First-principles data

We ran r²SCAN on a Zn atom (bonded to 4 O; 3.34 Å from the defect) at an O vacancy holding two H (charge 0; as two H on metals; the missing O was bonded to 1 In, 1 Ga and 2 Zn; nearest metals In at 1.9 Å, Zn at 2.4 Å, Zn at 2.4 Å, Ga at 2.7 Å and Zn at 3.4 Å) in amorphous In-Ga-Zn oxide (In:Ga:Zn = 1:1:2) (remark: such values missed their lab check; a learned potential made the glass; includes a lasting rearrangement of the glass) and found that its quadrupole coupling C_Q of ⁶⁷Zn is -20.1 MHz and its field-gradient asymmetry η is 0.71. We ran HSE06 on r2SCAN geometries on a Zn atom (bonded to 4 O at 1.90 to 2.07 Å) in amorphous 1:3:6 indium-gallium-zinc oxide (melt-quench model no. 3, without defects) (remark: such values missed their lab check; a learned potential made the glass) and found that its quadrupole coupling C_Q of ⁶⁷Zn is 22.5 MHz.